{"formula": "AlOs", "sg": "Pm3̄m", "case": "freestanding 4.03-nm-thick (110)-oriented thin film, number of atomic layers N = 19", "xc": "PBEsol on rescaled r2SCAN geometries", "remark": "not checked against measurements", "energy per atom relative to the bulk crystal at 0 K [eV per atom]": 0.113, "(E − E_bulk)/A at 0 K (A the nominal surface area) [J/m2]": 2.70}
{"formula": "HfN", "sg": "Fm-3m", "case": "free-standing 0.45 nm thick (100) film, 2 atomic layers", "xc": "DFT-r2SCAN", "remark": "not checked against measurements", "energy per atom relative to the bulk crystal at 0 K [eV per atom]": 0.538, "(E − E_bulk)/A at 0 K (A the nominal surface area) [J/m2]": 1.70}
{"formula": "Al₃Cu₂", "sg": "P3̄m1", "case": "isolated [0001] nanowire with a diameter of 0.86 nm, made, 20 atoms/cell, cell formula Al₁₂Cu₈", "xc": "DFT-r2SCAN", "remark": "not checked against measurements", "energy per atom relative to the bulk crystal at 0 K [eV per atom]": 0.601, "(E − E_bulk)/A at 0 K (A the nominal surface area) [J/m2]": 1.43}
{"formula": "Ru2Al3", "sg": "I4/mmm", "case": "free-standing 0.44 nm thick (110) film, 2 atomic layers", "xc": "RPBE on rescaled r2SCAN geometries", "remark": "not checked against measurements", "energy per atom relative to the bulk crystal at 0 K [eV per atom]": 0.767, "(E − E_bulk)/A at 0 K (A the nominal surface area) [J/m2]": 1.93}
{"formula": "W2N", "sg": "I41/amd", "case": "free-standing 0.38 nm thick (101) film, 6 atomic layers, both faces W-terminated and cut 0.94 Å above the next N/W layer", "xc": "RPBE on rescaled r2SCAN geometries", "remark": "not checked against measurements", "energy per atom relative to the bulk crystal at 0 K [eV per atom]": 1.159, "(E − E_bulk)/A at 0 K (A the nominal surface area) [J/m2]": 2.85}
{"formula": "Al₂Sc", "sg": "Fd3̄m", "case": "freestanding 0.62-nm-thick (110)-oriented thin film, 5 atomic layers, symmetric Al termination", "xc": "RPBE on rescaled r2SCAN geometries", "remark": "not checked against measurements", "energy ΔE above the bulk crystal at T = 0 K with Al metal as the reservoir for atoms in excess of stoichiometry [eV per atom]": 0.438, "surface energy per nominal area at 0 K (excess atoms referenced to Al metal) [J/m2]": 1.19}
{"formula": "AlTi", "sg": "P4/mmm", "case": "freestanding 1.16-nm-thick (111)-oriented thin film, 5-atomic-layer film, indexed in the four-atom cell setting", "xc": "DFT-r2SCAN", "remark": "not checked against measurements; magnetic here, unlike the bulk, perhaps spuriously", "energy per atom relative to the bulk crystal at 0 K [eV per atom]": 0.291, "(E − E_bulk)/A at 0 K (A the nominal surface area) [J/m2]": 1.68}
{"formula": "CTa", "sg": "Fm3̄m", "case": "isolated [110] nanowire with a diameter of 0.79 nm, made, 14 atoms/cell, cell formula Ta₇C₇", "xc": "DFT-r2SCAN", "remark": "not checked against measurements; magnetic here, unlike the bulk, perhaps spuriously", "energy per atom relative to the bulk crystal at 0 K [eV per atom]": 1.187, "(E − E_bulk)/A at 0 K (A the nominal surface area) [J/m2]": 3.38}
{"formula": "NTi", "sg": "Fm3̄m", "case": "isolated [110] nanowire with a diameter of 1.84 nm, made, 84 atoms/cell, cell formula Ti₄₂N₄₂", "xc": "RPBE on rescaled r2SCAN geometries", "remark": "not checked against measurements", "energy per atom relative to the bulk crystal at 0 K [eV per atom]": 0.288, "(E − E_bulk)/A at 0 K (A the nominal surface area) [J/m2]": 2.19}
{"formula": "HfSi₂", "sg": "Cmcm", "case": "isolated [001] nanowire with a diameter of 0.92 nm, made, 15 atoms/cell, cell formula Hf₅Si₁₀", "xc": "DFT-r2SCAN", "remark": "not checked against measurements; partly reconstructed from the ideal cut; magnetic here, unlike the bulk, perhaps spuriously", "energy per atom relative to the bulk crystal at 0 K [eV per atom]": 0.878, "(E − E_bulk)/A at 0 K (A the nominal surface area) [J/m2]": 2.00}
{"formula": "Al₃Ir", "sg": "P6₃/mmc", "case": "isolated [21̄1̄0] nanowire with a diameter of 1.6 nm, made, 56 atoms/cell, cell formula Al₄₂Ir₁₄", "xc": "DFT-r2SCAN", "remark": "not checked against measurements; partly reconstructed from the ideal cut", "energy per atom relative to the bulk crystal at 0 K [eV per atom]": 0.382, "(E − E_bulk)/A at 0 K (A the nominal surface area) [J/m2]": 1.60}
{"formula": "Si₂Zr", "sg": "Cmcm", "case": "isolated [001] nanowire with a diameter of 0.93 nm, made, 15 atoms/cell, cell formula Zr₅Si₁₀", "xc": "RPBE on rescaled r2SCAN geometries", "remark": "not checked against measurements; partly reconstructed from the ideal cut", "energy per atom relative to the bulk crystal at 0 K [eV per atom]": 0.781, "(E − E_bulk)/A at 0 K (A the nominal surface area) [J/m2]": 1.72}
{"formula": "Al₂Pt", "sg": "Fm3̄m", "case": "freestanding 1.67-nm-thick (100)-oriented thin film, 11 atomic layers, symmetric Al termination", "xc": "DFT-r2SCAN", "remark": "not checked against measurements", "energy ΔE above the bulk crystal at T = 0 K with Al metal as the reservoir for atoms in excess of stoichiometry [eV per atom]": 0.179, "surface energy per nominal area at 0 K (excess atoms referenced to Al metal) [J/m2]": 1.40}
{"formula": "Pt2Al3", "sg": "P-3m1", "case": "free-standing 1.17 nm thick (10-10) film, 10 atomic layers, both faces Al-terminated", "xc": "DFT-r2SCAN", "remark": "not checked against measurements", "energy ΔE above the bulk crystal at T = 0 K with Al metal as the reservoir for atoms in excess of stoichiometry [eV per atom]": 0.234, "surface energy per nominal area at 0 K (excess atoms referenced to Al metal) [J/m2]": 1.37}
{"formula": "Os2Al3", "sg": "I4/mmm", "case": "free-standing 1.27 nm thick (101) film, 21 atomic layers, both faces Al-terminated and cut 0.59 Å above the next Al layer", "xc": "PBEsol on rescaled r2SCAN geometries", "remark": "not checked against measurements", "energy ΔE above the bulk crystal at T = 0 K with Al metal as the reservoir for atoms in excess of stoichiometry [eV per atom]": 0.255, "surface energy per nominal area at 0 K (excess atoms referenced to Al metal) [J/m2]": 1.91}
{"formula": "MoP", "sg": "P6̄m2", "case": "isolated [101̄0] nanowire with a diameter of 1.66 nm, made, 84 atoms/cell, cell formula Mo₄₂P₄₂", "xc": "PBEsol on rescaled r2SCAN geometries", "remark": "not checked against measurements", "energy per atom relative to the bulk crystal at 0 K [eV per atom]": 0.583, "(E − E_bulk)/A at 0 K (A the nominal surface area) [J/m2]": 2.73}